First-principles data

Ni14RhPt in Amm2 was studied in r²SCAN+SOC, where its orbital moments (spins along a, Rh) equals 0.049 μB and its orbital moments (spins along c, Rh) equals 0.038 μB.

CsKMoBr6 in P312 was studied in r²SCAN+SOC, where its orbital moments (spins along c, Mo) equals 0.000 μB.

Within r²SCAN+SOC, Fe14GaSi in P4/mmm is found to have an orbital moments (spins along c, Ga) of -0.002 μB, an orbital moments (spins along c, Si) of -0.002 μB, an orbital moments (spins along a, Ga) of -0.001 μB and an orbital moments (spins along a, Si) of -0.002 μB.

Within r²SCAN+SOC, Nb6Cr5Mn in Immm is found to have an orbital moments (spins along b, Mn) of 0.012 μB and an orbital moments (spins along a, Mn) of 0.011 μB.

FeNi5Zn4 in P4/mmm was studied in r²SCAN+SOC, where its orbital moments (spins along c, Fe) equals 0.057 μB and its orbital moments (spins along a, Fe) equals 0.047 μB.

Within r²SCAN+SOC, Fe2Ir3 in R-3m is found to have an orbital moments (spins along a, Fe) of 0.085 μB.

Within r²SCAN+SOC, CoNi2Pd in P4/mmm is found to have an orbital moments (spins along c, Pd) of 0.023 μB and an orbital moments (spins along a, Pd) of 0.019 μB.

Within r²SCAN+SOC, Ni4Rh in I4/mmm is found to have an orbital moments (spins along a, Rh) of 0.065 μB.

Within r²SCAN+SOC, La12Co6Pd in Im-3 is found to have an orbital moments (spins along c, La) of -0.004 μB.

Within r²SCAN+SOC, CrTiTe4 in C2/m is found to have an orbital moments (spins along b, Cr) of 0.031 μB, an orbital moments (spins along b, Ti) of 0.011 μB, an orbital moments (spins along [−0.63 0 1], Cr) of 0.035 μB and an orbital moments (spins along [−0.63 0 1], Ti) of 0.010 μB.

CoNi5Rh4 in C2/m was studied in r²SCAN+SOC, where its orbital moments (spins along [104], Co) equals 0.080 μB and its orbital moments (spins along [−0.81 0 1], Co) equals 0.089 μB.

Within r²SCAN+SOC, ScHfFe2 in P4/mmm is found to have an orbital moments (spins along b, Fe) of 0.059 μB.

Within r²SCAN+SOC, Fe2NiPdN in P4/mmm is found to have an orbital moments (spins along a, Pd) of 0.050 μB.

NiIr4ZnGa2 in P4/mmm was studied in r²SCAN+SOC, where its orbital moments (spins along c, Ni) equals 0.039 μB, its orbital moments (spins along c, Ir) equals 0.039 μB, its orbital moments (spins along [110], Ni) equals 0.058 μB and its orbital moments (spins along [110], Ir) equals 0.032 μB.

YZrFe10 in Pmmm was studied in r²SCAN+SOC, where its orbital moments (spins along c, Y) equals -0.006 μB, its orbital moments (spins along c, Zr) equals -0.020 μB, its orbital moments (spins along b, Y) equals -0.005 μB and its orbital moments (spins along b, Zr) equals -0.021 μB.

Within r²SCAN+SOC, CoPt5 in P4/mmm is found to have an orbital moments (spins along c, Co) of 0.081 μB and an orbital moments (spins along a, Co) of 0.048 μB.